formula, system, functional, remark, result
amorphous-phase Ga₂O₃, "Ga atom (bonded to 4 O; 3.25 Å from the defect) at interstitial H (charge +1; as a hydroxyl; nearest metals Ga at 2.4 Å, Ga at 2.5 Å, Ga at 3.0 Å, Ga at 3.1 Å and Ga at 3.2 Å)", HSE06 on r2SCAN geometries, such values missed their lab check; a learned potential made the glass, NQCC C_Q for Ga-71 11.4 MHz
amorphous gallium-zinc oxide (1:1 Ga:Zn), "Ga atom (bonded to 4 O at 1.82 to 1.90 Å), defect-free, quenched sample 5", HSE06 on r2SCAN geometries, such values missed their lab check; a learned potential made the glass, NQCC C_Q for Ga-71 11.2 MHz
amorphous gallium-zinc oxide (5:1 Ga:Zn), "Ga atom (with a share of the trapped electrons; neighbours O at 1.83, 1.90 and 1.95 Å; nearest metal Ga at 2.43 Å; 3.82 Å from the defect) at interstitial H (charge -1; as a hydroxyl; nearest metals Ga at 2.4 Å, Ga at 2.5 Å, Ga at 2.8 Å, Ga at 3.0 Å and Ga at 3.2 Å)", r²SCAN, such values missed their lab check; a learned potential made the glass; metals trap two of the electrons; includes a lasting rearrangement of the glass, NQCC C_Q for Ga-71 -21.9 MHz; electric field gradient asymmetry parameter 0.56
amorphous In-Ga-Zn-O (In:Ga:Zn = 2:3:1), "Ga atom (bonded to 4 O and 1 H; to 4 O without the defect; 1.69 Å from the defect) at interstitial H (charge -1; as H on metal; nearest metals Zn at 1.6 Å, Ga at 1.7 Å, Ga at 3.2 Å, Ga at 3.5 Å and Zn at 3.6 Å)", LAK on r2SCAN geometries, such values missed their lab check; a learned potential made the glass; usually not the lowest form at this charge, NQCC C_Q for Ga-71 16.9 MHz
amorphous In-Ga-Zn-O (In:Ga:Zn = 1:4:1), "Ga atom (bonded to 4 O; 3.91 Å from the defect) at interstitial H (charge +1; as a hydroxyl; nearest metals Ga at 2.5 Å, Ga at 2.6 Å, Ga at 2.6 Å, Ga at 3.1 Å and Ga at 3.2 Å)", r²SCAN, "such values missed their lab check; a learned potential made the glass; the sign means little, as η is near 1", NQCC C_Q for Ga-71 16.7 MHz; electric field gradient asymmetry parameter 0.92
amorphous In-Ga oxide (In:Ga = 1:2), "Ga atom (bonded to 4 O; 2.37 Å from the defect) at interstitial H (charge -1; as a hydroxyl; nearest metals Ga at 2.4 Å, Ga at 2.5 Å, Ga at 2.5 Å, In at 2.9 Å and Ga at 3.2 Å)", LAK on r2SCAN geometries, "such values missed their lab check; a learned potential made the glass; metals trap two of the electrons, and in HSE06 such forms are almost never as stable as charge +1", NQCC C_Q for Ga-71 21.6 MHz
amorphous indium-gallium oxide (1:5 In:Ga), "Ga atom (bonded to 5 O at 1.82 to 2.13 Å), defect-free, quenched sample 5", HSE06 on r2SCAN geometries, such values missed their lab check; a learned potential made the glass, NQCC C_Q for Ga-71 -21.1 MHz
amorphous gallium-zinc oxide (2:1 Ga:Zn), "Ga atom (bonded to 5 O at 1.83 to 2.13 Å), defect-free, quenched sample 6", HSE06 on r2SCAN geometries, such values missed their lab check; a learned potential made the glass, NQCC C_Q for Ga-71 -12.7 MHz
amorphous In-Ga-Zn-O (In:Ga:Zn = 1:3:2), "Ga atom (bonded to 4 O at 1.82 to 1.90 Å), defect-free, quenched sample 8", HSE06 on r2SCAN geometries, such values missed their lab check; a learned potential made the glass, NQCC C_Q for Ga-71 -18.5 MHz
amorphous gallium-zinc oxide (1:2 Ga:Zn), "Ga atom (bonded to 4 O; 2.64 Å from the defect) at interstitial H (charge +1; as a hydroxyl; nearest metals Zn at 2.4 Å, Zn at 2.5 Å, Ga at 2.6 Å, Zn at 2.7 Å and Ga at 3.4 Å)", HSE06 on r2SCAN geometries, "such values missed their lab check; a learned potential made the glass; includes a lasting rearrangement of the glass; the sign means little, as η is near 1", NQCC C_Q for Ga-71 -7.7 MHz
amorphous In-Ga-Zn-O (In:Ga:Zn = 1:3:6), "Ga atom (bonded to 4 O; 3.49 Å from the defect) at an O vacancy holding one H (charge +1; as H on metal; the missing O was bonded to 2 Ga and 2 Zn; nearest metals Zn at 1.8 Å, Ga at 1.9 Å, Ga at 2.4 Å, Zn at 2.4 Å and Ga at 3.5 Å)", HSE06 on r2SCAN geometries, such values missed their lab check; a learned potential made the glass, NQCC C_Q for Ga-71 -19.7 MHz
amorphous indium-gallium oxide (2:1 In:Ga), "Ga atom (bonded to 4 O; 3.99 Å from the defect) at an O vacancy (charge 0; the missing O was bonded to 1 In and 2 Ga; nearest metals Ga at 1.5 Å, In at 2.1 Å, Ga at 2.1 Å, In at 3.0 Å and In at 3.5 Å)", r²SCAN, such values missed their lab check; a learned potential made the glass, NQCC C_Q for Ga-71 23.0 MHz; electric field gradient asymmetry parameter 0.89
amorphous In-Ga-Zn oxide (In:Ga:Zn = 1:2:1), "Ga atom (bonded to 4 O; 3.26 Å from the defect) at an O vacancy (charge 0; the missing O was bonded to 1 In, 1 Ga and 1 Zn; nearest metals Ga at 1.6 Å, Zn at 1.8 Å, In at 2.5 Å, Zn at 3.2 Å and Ga at 3.3 Å)", HSE06 on r2SCAN geometries, such values missed their lab check; a learned potential made the glass, NQCC C_Q for Ga-71 -9.0 MHz
low-density amorphous InGaZnO₄ (4.75 g/cm³), "Ga atom (bonded to 4 O; 3.18 Å from the defect) at interstitial H (charge +1; as a hydroxyl; nearest metals Ga at 2.4 Å, Zn at 2.6 Å, In at 2.7 Å, Ga at 3.2 Å and Zn at 3.3 Å)", HSE06 on r2SCAN geometries, "such values missed their lab check; a learned potential made the glass; includes a lasting rearrangement of the glass; the sign means little, as η is near 1", NQCC C_Q for Ga-71 17.0 MHz
amorphous indium-gallium oxide (3:1 In:Ga), "Ga atom (neighbours O at 1.82, 1.88 and 1.94 Å; H at 1.55 Å; nearest metal In at 2.75 Å; 1.55 Å from the defect) at interstitial H (charge -1; as H on metal; nearest metals Ga at 1.6 Å, In at 2.3 Å, In at 3.0 Å, Ga at 3.4 Å and In at 3.5 Å)", HSE06 on r2SCAN geometries, such values missed their lab check; a learned potential made the glass; usually not the lowest form at this charge; includes a lasting rearrangement of the glass, NQCC C_Q for Ga-71 -26.2 MHz; electric field gradient asymmetry parameter 0.52
amorphous In-Ga-Zn-O (In:Ga:Zn = 3:1:1), "Ga atom (bonded to 5 O; to 4 O without the defect; 2.40 Å from the defect) at interstitial H (charge -1; as a hydroxyl; nearest metals Ga at 2.4 Å, Ga at 2.4 Å, In at 3.0 Å, In at 3.0 Å and Zn at 3.3 Å)", r²SCAN, "such values missed their lab check; a learned potential made the glass; metals trap two of the electrons, and in HSE06 such forms are almost never as stable as charge +1; includes a lasting rearrangement of the glass", NQCC C_Q for Ga-71 7.9 MHz; electric field gradient asymmetry parameter 0.56